| crystal | case | method | intrinsic atomic orbital (IAO) charge on the Si center [e] | net atomic charge of the leaving Ge from IAO population analysis [e] | Wiberg bond index (WBI) for the new Si-F bond |
|---|---|---|---|---|---|
| second intermediate along the reaction coordinate for Si–Ge cleavage by HF2⁻ in water (SiGe modeled as a SiH(OH)2-GeH3 cluster) | 3 further explicit waters, etchant at 1 mol/L, associative path; at this point: with the bond broken and a new group on the center | ωB97M-V/SMD//B3LYP-D4 | 1.74 | -0.34 | 0.60 |